Calculated properties

Nb3ZrC4 [R-3m, no. 166], (11-20) face, 6.4 Å thick by PET-OMAD-S (machine-learned potential) => specific surface energy 3.32 J m-2
PdPtSbSn [P3m1], (11-20) surface, 8.2 Å film by DFT-PBE (remark: doubtful: it includes the strain energy of another functional's geometry) => specific surface energy 0.86 J m-2
LiAlO2 [P41212], (001) surface, 7.9 Å film by DFT-PBE => specific surface energy 1.58 J m-2
Heusler SnCo2Ti, (110) face, 8.5 Å thick by DFT (r2SCAN) (remark: doubtful: it includes the strain energy of another functional's geometry) => specific surface energy 2.01 J m-2